Computed values

rev-vdW-DF2 gives cyclo-C(CCH)CCHCHCH adsorbed on the Al/Ir-terminated IrAl(110) surface (remark: this method missed its lab check) a formation energy with CH₄(g) and H₂(g) as reference states of 8.24 eV.
optB88-vdW//rev-vdW-DF2 gives Al(C2H5)2Cp adsorbed on Al/Sc-terminated Al3Sc(111) (remark: the same calculation in rev-vdW-DF2 missed its lab check) a formation energy (against Al(C2H5)2Cp(g)) of -1.53 eV and a ΔE_f (vs. Al(s), CH₄(g), H₂(g)) of 6.88 eV.
optB88-vdW//rev-vdW-DF2 predicts that the C(CC)CHCH(O)CHCH ring adsorbed on Ru(101̄1) (remark: the same calculation in rev-vdW-DF2 missed its lab check) has a formation energy w.r.t. CH₄(g) + H₂O(g) + H₂(g) of 6.67 eV.
DD-PBE0 predicts that Cl on O's site in amorphous In-Ga-Zn oxide (In:Ga:Zn = 2:3:1) (at an O site originally bonded to Ga at 1.84 Å, Ga at 1.87 Å, In at 2.07 Å, Fermi level at the conduction band minimum, against ½Cl2 and ½O2) (remark: a learned potential made the glass; not checked against measurements; one site in one model) has a formation energy in charge state +1 of 2.77 eV.
optB88-vdW//rev-vdW-DF2 predicts that F-precovered Mo(110) (3.6 F per nm²) with adsorbed MoF₂ (cell cross-section 1.12 nm^2) (remark: the same calculation in rev-vdW-DF2 missed its lab check on clean surfaces) has a ΔE_f (vs. Mo(s), HF(g), H₂(g)) of -2.22 eV and a weakening of adsorption relative to the clean surface (positive if weaker) of -0.05 eV.
optB88-vdW//rev-vdW-DF2 predicts that CHCCH adsorbed on Ir(111) (remark: the same calculation in rev-vdW-DF2 missed its lab check) has a formation energy with CH₄(g) and H₂(g) as reference states of 3.17 eV.
HSE06 hybrid DFT gives an N vacancy near the interface of a SiO₂ layer on top of Si₃N₄ (d = 1.1 Å from interface 1 into a-SiO₂, local coordination 3 × Si, E_F = E_V (a-Si₃N₄), μ ref. N₂ molecule) (remark: one site in one model; the defect moves or rebonds away from this site; probably a metastable form; not converged with the cell's size; not checked against measurements) a defect formation energy in charge state -1 of 5.60 eV.
HSE06 hybrid DFT predicts that a Si vacancy near the interface of pseudomorphic Si0.5Ge0.5 on Si(001) (0.7 Å into the Si from interface 1, at a site bonded to 1 Ge + 3 Si, Fermi level at the VBM of Si0.5Ge0.5, against Si) (remark: one site in one model; not checked against measurements) has a defect formation energy in charge state +2 of 4.55 eV and a defect formation energy in charge state +1 of 4.14 eV.
DD-PBE0 predicts that F interstitial in an amorphous In-Zn mixed oxide (In:Zn = 2:1 by moles of metal) (fluoride when the charge is -1, with F bonds of 2.10 Å to In, 2.22 Å to Zn and 2.47 Å to a second In, Fermi level at the CB minimum, μ_F taken from ½F₂) (remark: a learned potential made the glass; not checked against measurements; one site in one model; includes a lasting rearrangement of the glass) has a formation energy in charge state -1 of -3.05 eV.
HSE06 (relaxed in HSE06) predicts that one added water molecule (whole or as two hydroxyls) in amorphous In-Zn oxide (In:Zn = 1:5) (at a site beside a void where it rests at charge 0 as two hydroxyls, with O bonded to Zn at 2.03 Å, Zn at 2.07 Å, In at 2.19 Å, and O bonded to Zn at 1.96 Å, Zn at 1.96 Å, Fermi level at the conduction band minimum, against water vapour) (remark: a learned potential made the glass; not checked against measurements, and a related check on crystals missed; without dispersion; one site in one model) has a formation energy in charge state 0 of -1.06 eV.
rev-vdW-DF2 predicts that CH₃CH₂CH₂ adsorbed on the Si-terminated NbSi₂(101̄2) surface (remark: this method missed its lab check) has a formation energy with CH₄(g) and H₂(g) as reference states of 1.07 eV.
r2SCAN+rVV10//rev-vdW-DF2 predicts that O-precovered Rh(111) (7.9 O per nm²) with adsorbed OH (cell cross-section 1.01 nm^2) (remark: the same calculation in rev-vdW-DF2 missed its lab check on clean surfaces; the layer rearranges into a higher form than its reference, and a lower one may exist; the search may have missed a lower arrangement of the layer; the slab's lower magnetic state isn't used) has a formation energy with H₂O(g) and H₂(g) as reference states of 0.60 eV and a weakening of adsorption relative to the clean surface (positive if weaker) of 0.79 eV.